First-principles data

Compound & Space group & System & Method & Remark & Result \\
\hline
beta-Si3N4 & P6_3/m & silicon–magnesium defect pair (Si_N–Mg_Si), N sublattice position coordinated by 3 Si atoms, mean separation 1.73 Å, total spin magnetization 1 μB (charge state 0), 0 μB (charge state -1), metastable state of the -1 defect & HSE06 & such barriers missed their lab check, and real ones can be far lower & height of the crossing point above the initial-state minimum in the configuration coordinate diagram, electron capture at q = 0 0.38 eV; Marcus electron-capture barrier, q = 0 0.31 eV \\
cubic Y2O3 & Ia-3 & vacant yttrium site, Y site in a shell of 6 O, mean radius 2.28 Å, charge states -2 and -3 with net moments of 1 μB and 0 μB respectively & DD-r2SCAN & one charge is never the lowest (negative U); the host also self-traps holes; from an extrapolated curve; such barriers missed their lab check, and real ones can be far lower & classical barrier for hole capture at charge state -3 (configuration-coordinate diagram) 0.30 eV \\
rutile TiO2 & - & substitutional manganese impurity at the titanium site, spin state with total moment 3 μB for defect charge 0 and 4 μB for defect charge -1 & HISS & depends on the cell's size; from an extrapolated curve; such barriers missed their lab check, and real ones can be far lower & height of the crossing point above the initial-state minimum in the configuration coordinate diagram, electron capture at q = 0 0.27 eV \\
4H-SiC & P63mc & interstitial Ru, net spin 0 μB at charge +2 and 1 μB at charge +1 & HISS & from an extrapolated curve; such barriers missed their lab check, and real ones can be far lower & height of the crossing point above the initial-state minimum in the configuration coordinate diagram, electron capture at q = +2 0.77 eV \\
alpha-Al2O3 & - & substitutional nitrogen impurity at the oxygen site, spin state with total moment 1 μB for defect charge 0 and 0 μB for defect charge -1 & r2SCAN & such barriers missed their lab check, and real ones can be far lower & height of the crossing point above the initial-state minimum in the configuration coordinate diagram, electron capture at q = 0 2.07 eV; Marcus electron-capture barrier, q = 0 2.15 eV; Eb (Marcus), hole capture, q = -1 0.11 eV \\
HfZrO4 & Pc & W on Hf's site next to interstitial H, net spin 1 μB at charge +2 and 2 μB at charge +1, in a metastable form at charge +1 & r2SCAN & the pair isn't bound at some charges; from an extrapolated curve; such barriers missed their lab check, and real ones can be far lower & height of the crossing point above the initial-state minimum in the configuration coordinate diagram, electron capture at q = +2 0.34 eV \\
alpha-quartz SiO2 & P3221 & Al on Si's site next to interstitial H, net spin 1 μB at charge -1 and 0 μB at charge -2 & HSE06 & one charge is never the lowest (negative U); the pair isn't bound at some charges; one vibration describes it poorly; such barriers missed their lab check, and real ones can be far lower & height of the crossing point above the initial-state minimum in the configuration coordinate diagram, electron capture at q = -1 0.15 eV; Marcus electron-capture barrier, q = -1 0.03 eV; Eb (Marcus), hole capture, q = -2 1.06 eV \\
GaSb-I & - & vacant gallium site, spin state with total moment 2 μB for defect charge -1 and 1 μB for defect charge -2 & HSE06 & the spin is unsure; from an extrapolated curve; such barriers missed their lab check, and real ones can be far lower & height of the crossing point above the initial-state minimum in the configuration coordinate diagram, electron capture at q = -1 0.43 eV; classical barrier for hole capture at charge state -2 (configuration-coordinate diagram) 0.35 eV \\